DFT results

* monolayer Ga2SeTe2 in the α-In2Se3 structure with atomic sequence Te–Ga–Se–Ga–Te from bottom to top, coherent polarization reversal at fixed lattice: PBEsol (remark: not checked against measurements; the gap closes away from the polar form, so it's sensitive to the k-mesh) switching barrier 4.32 meV per 5-atom cell